{"formula": "CdZn5STe3Se2", "sg": "Pm, no. 6", "case": "keeping the MgZn5STe3Se2 lattice", "xc": "LDA", "computed lowest direct band-gap energy E_dir [eV]": 0.718}